Calculated properties

tetragonal LaPt2Ge2; r²SCAN; imaginary part of the interband dielectric function at 0.5 eV 58; imaginary part of the interband dielectric function at 0.75 eV 45; imaginary part of the interband dielectric function at 1 eV 28; imaginary part of the interband dielectric function at 1.25 eV 24; imaginary part of the interband dielectric function at 1.5 eV 18; imaginary part of the interband dielectric function at 2 eV 12
hexagonal Mg2RhIn3 (P6_3/mmc); r²SCAN; nearest-neighbour Rh–In distance 2.74 Å; nearest-neighbour Mg–In distance 3.14 Å
orthorhombic Cu2AuSi (Pmm2); r²SCAN; bulk resistivity times mean free path along the axis where the product is largest 9.87 ×10⁻¹⁶ Ω m²
trigonal NiIr2Ga3 (P-3m1); r²SCAN; number of electrons in occupied 3d states per Ni atom 8.9; mean energy of the filled nickel 3d states measured from the Fermi level -2.17 eV; number of electrons in occupied 5d states per Ir atom 8.1; mean energy of the filled iridium 5d states measured from the Fermi level -3.47 eV; number of electrons in occupied 4s states per Ga atom 1.0; mean energy of the filled gallium 4s states measured from the Fermi level -8.38 eV
monoclinic LaTaO4 (C2/c); r²SCAN; average atomic basin volume of lanthanum from Bader analysis 17.7 Å³; average atomic basin volume of tantalum from Bader analysis 9.8 Å³; average atomic basin volume of oxygen from Bader analysis 13.9 Å³
rhombohedral SrGa3(BO3)4 (R32); r²SCAN; D(EF) 0.16 per eV per atom
tetragonal Sc5CuAg4 (P4/mmm); r²SCAN; unscreened Drude plasma frequency ħω_p 4.92 eV; lowest bare plasma energy over all polarisations 4.63 eV; lowest plasmon energy ħω_pl 11.34 eV; localized surface plasmon resonance quality factor −ε1/ε2 at 633 nm 0.35; solar absorptance αs (opaque) 41 %; daylight transmittance of a 10 nm film 53 %
hexagonal SrTa4O11 (P6_322); r²SCAN; conduction-band density-of-states effective mass 9.4 m_e; effective density of states in the conduction band at room temperature 7.2e+20 cm^-3; energy distance from the lowest conduction band to the next 0.00 eV; effective mass of holes 3.9 m_e; hole density-of-states effective mass 4.4 m_e; NV (300 K) 2.3e+20 cm^-3
Rh2ZnGa (P4/mmm); r²SCAN; principal EFG component Vzz at the Rh site -0.21 ×10²¹ V/m²; quadrupole asymmetry parameter for rhodium 0.00; principal EFG component Vzz at the Zn site 0.72 ×10²¹ V/m²; quadrupole asymmetry parameter for zinc 0.00; magnitude of e²qQ/h at the Zn site 2.12 MHz; highest Zn NQR frequency 0.635 MHz
monoclinic Ba2Ga2Ge (C2/m); r²SCAN; lightness in the CIE L*a*b* color space 73; colour parameter a* -1; color parameter b* 2; metric chroma C*ab 2
orthorhombic NbPdP2 (Pnma); r²SCAN; unscreened Drude plasma frequency ħω_p 3.19 eV; lowest bare plasma energy over all polarisations 2.55 eV; lowest plasmon energy ħω_pl 20.41 eV; solar absorptance αs (opaque) 47 %; daylight transmittance of a 10 nm film 25 %; spectral width of the hyperbolic regime 0.00 eV
hexagonal CrMnP (P-62m); r²SCAN; principal EFG component Vzz at the Cr site 1.64 ×10²¹ V/m²; quadrupole asymmetry parameter for chromium 0.56; magnitude of e²qQ/h at the Cr site 5.93 MHz; highest Cr NQR frequency 3.12 MHz; principal EFG component Vzz at the Mn site 4.01 ×10²¹ V/m²; quadrupole asymmetry parameter for manganese 0.06
monoclinic MoSbO5 (P2_1/c); r2SCAN+U; mh* (19° from a) 9.8 m_e; b-axis hole effective mass 17 m_e; mh* (19° from c*) 18 m_e
monoclinic Th4AsSe2S (P2/m); r2SCAN+rVV10; volume 26 Å3/atom
triclinic BaCaZr8(PO4)12 (P-1); r²SCAN; nearest-neighbour P–O distance 1.52 Å; nearest-neighbour Zr–O distance 2.01 Å; nearest-neighbour Ca–O distance 2.45 Å; nearest-neighbour Ba–O distance 2.71 Å
tetragonal ScZrTi2As2 (I4mm); r²SCAN; unscreened plasma frequency 2.17 eV; root-mean-square Fermi velocity 3.00 ×10⁵ m/s; product of resistivity and mean free path 33.2 ×10⁻¹⁶ Ω m²; lowest free-carrier plasma energy 1.70 eV; largest principal plasma frequency 2.37 eV; ρ0λ along the best axis 28.5 ×10⁻¹⁶ Ω m²
triclinic C7H3OClF2 (P-1); r2SCAN+rVV10; E above hull 282 meV per atom; cohesive energy 5.21 eV/atom; calculated density 1.83 g/cc
monoclinic Sn6SbTe3S2 (C2/m); r2SCAN+rVV10; mean energy of the filled antimony 5p states measured from the Fermi level -3.04 eV; number of electrons in occupied 5s states per Te atom 1.8; mean energy of the filled tellurium 5s states measured from the Fermi level -11.52 eV; number of electrons in occupied 5p states per Te atom 4.3; mean energy of the filled tellurium 5p states measured from the Fermi level -3.06 eV; number of electrons in occupied 3p states per S atom 4.6
orthorhombic La4NiO8 (Cmmm); r2SCAN+U; conduction-band density-of-states effective mass 3.5 m_e; effective density of states in the conduction band at room temperature 1.6e+20 cm^-3; energy distance from the lowest conduction band to the next 1.31 eV; effective mass of holes 5.0 m_e; hole density-of-states effective mass 8.7 m_e; NV (300 K) 6.4e+20 cm^-3
trigonal NbFe8Al3 (P3m1); r²SCAN; volume scaling exponent of the magnetic moment 1.39; hydrostatic bulk modulus 134 GPa
tetragonal Pd4Pt15Ag (P4/mmm); r²SCAN; R at λ = 450 nm 72 %; R at λ = 550 nm 76 %; R at λ = 633 nm 79 %; R at λ = 650 nm 78 %
Ni3Zn2In (P4/mmm); r²SCAN; nearest-neighbour Ni–Zn distance 2.48 Å; nearest-neighbour Ni–In distance 2.70 Å
triclinic C13H10O3S4 (P-1); r2SCAN+rVV10 shifted to the HSE06 gap; computed offset of the absorption onset above the band gap 0.04 eV; absorption threshold for vertical transitions at α = 10 μm⁻¹ 1.36 eV; direct optical absorption coefficient α at λ = 589 nm 0.64 per μm; theoretical maximum power conversion efficiency of a 0.5 μm thick solar cell from direct absorption 25.6 %
Rb6ZrF12 (R-3); r²SCAN; bulk resistivity times mean free path along the axis where the product is largest 403 ×10⁻¹⁶ Ω m²; current spin polarisation P -100 %